Calculated properties

SevenNet-l3i5 (machine-learned potential) predicts that Ni2LuMgP2 (space group P-3m1) has a heat of formation of -0.92 eV per atom.
DFT-LDA predicts that In2Ir2Ca (space group P21/m) (remark: doubtful: it includes the strain energy of another functional's geometry) has a heat of formation of -0.18 eV per atom.
r2SCAN+rVV10 predicts that CuLaO3 (space group Pm-3m) has a heat of formation of -2.35 eV per atom.
r2SCAN+SOC gives Zn2Ir2VTiMg2 (space group P-4m2) a heat of formation of -0.39 eV per atom.
r2SCAN+D3(BJ) gives Sn3SSe3Te2 (space group P3m1) a heat of formation of -0.32 eV per atom.
AM05 predicts that AlCuSSe (space group Pc) (P1 ordering, 50% unlike pairs) (remark: doubtful: it includes the strain energy of another functional's geometry) has a heat of formation of -0.65 eV per atom.
BEEF-vdW predicts that Ge2TeSe6 (space group P-31m) has a heat of formation of -0.05 eV per atom.
DFT (r2SCAN) predicts that Al2CuPSe2 (space group I-4m2) has a heat of formation of -0.74 eV per atom.